* ScAlO3 perovskite [Pnma], O migration by the vacancy mechanism, charge: -2, path: the easiest: HSE06 on a learned potential's paths migration barrier 0.82 eV
* InGaZnO4 (IGZO) [No. 10], interstitial vanadium diffusion, ordered crystalline, q = +4, unpaired electrons: 1: r2SCAN meta-GGA (remark: In r2SCAN a form with the displaced host atom further from the guest, or the host further rearranged, lies up to 0.4 eV below the lowest compact form) migration barrier (along [0 1 0]) 1.29 eV
* orthorhombic-I hafnia [No. 61], O vacancy diffusion, ion charge: -2, path: the easiest: HSE06 on a learned potential's paths migration barrier 0.54 eV
* TiO2, Ti migration by the vacancy mechanism, rutile, charge -4: HSE06 hybrid DFT (remark: not checked against measurements) migration barrier (one hop, over the shortest distance, 2.95 Å) 1.69 eV
* Al2O3, He migration by the interstitial mechanism, θ-phase, charge 0: CCSD(T) embedded in RPA+ (remark: this method missed its lab check) migration barrier (along [0 1 0]) 0.88 eV
* SiC (silicon carbide) [No. 186], interstitial As diffusion, 4H, q = +1, unpaired electrons: 2: r2SCAN meta-GGA (remark: If the spin changes on the way, to 0 unpaired electrons, the barrier in HSE06 could be as low as 3.06 eV) migration barrier (within the (0 0 1) plane) 3.22 eV
* La3O6Y [No. 206], interstitial La diffusion, ion charge: 3, path: the easiest: HSE06 on a learned potential's paths migration barrier 1.04 eV
* MgO (magnesia) [No. 225], interstitial H diffusion, rock-salt, q = +1: r2SCAN meta-GGA migration barrier (in all three dimensions) 0.34 eV
* CaF2 (calcium fluoride) [No. 225], interstitial N diffusion, fluorite-type, q = +1, unpaired electrons: 2: HSE06 hybrid DFT migration barrier (in all three dimensions) 0.91 eV
* ZnS (zinc sulphide), vacancy-mediated Li diffusion on the Zn sublattice, zinc-blende, q = -3: r2SCAN meta-GGA (remark: The guest and the vacancy have formal charges of one sign, so they may repel, and be kept together only by the definition; this method missed its lab check) migration barrier (in all three dimensions) 1.20 eV
* Ag (elemental silver) [No. 225], vacancy-mediated vanadium diffusion on the Ag sublattice, fcc: r2SCAN meta-GGA migration barrier (in all three dimensions) 0.72 eV, top of the highest hop in which the guest moves 0.72 eV, activation energy of diffusion 1.57 eV, vacancy formation energy 0.86 eV, solute-vacancy binding energy (positive if they attract) 0.01 eV [measured: Ag (phase not stated): activation energy of diffusion 209 kJ/mol, or 2.17 eV (for V, 1012 to 1218 K, radiotracer)]
* InP (indium(III) phosphide), interstitial B diffusion, zinc-blende, q = +3: r2SCAN meta-GGA (remark: The lowest form's or the saddle's largest moves, in the smaller cell and then in HSE06, add up to over 0.8 Å, so HSE06's value is less sure) migration barrier (in all three dimensions) 1.16 eV
* NiPV [No. 62], interstitial Ni diffusion, path: the easiest: r2SCAN on a learned potential's paths migration barrier 0.69 eV
* Ga2O3 (gallium(III) oxide), interstitial Ge diffusion, β-phase, q = +2: RPA+ on HSE06's orbitals (remark: this method missed its lab check) migration barrier (along [0 1 0]) 0.83 eV
* SnO2 (stannic oxide), interstitial Al diffusion, rutile, q = +3: RPA+ on r2SCAN's orbitals (remark: this method missed its lab check) migration barrier (along [0 0 1]) 0.25 eV
* NaF (sodium fluoride), F vacancy diffusion, rock-salt, q = +1: CCSD(T) embedded in RPA+ migration barrier (one hop, over the shortest distance, 3.25 Å) 0.86 eV